Calculated properties

With r2SCAN+rVV10, we obtain for SiH4 on amorphous InGaZnO4 with 6.9 OH/nm² (coverage 0.86 per nm², intact) (remark: one small patch, and a learned potential made the glass; the surface is metastable, as it has a lower form) a shortest nonbonded distance from adsorbate H to surface Ga of 2.47 Å and a largest change in Si-H bond length on adsorption of -0.008 Å.